Simulation summary

Compound	Space group	Theory	Result
La2CuGa intermetallic	Pmmn	r²SCAN	single-crystal elastic constant C44 4.0 GPa; single-crystal elastic constant C55 28.4 GPa; single-crystal elastic constant C66 41.4 GPa
TlBi(SO4)2	R-3	r2SCAN+SOC	r2SCAN gap with SOC 3.60 eV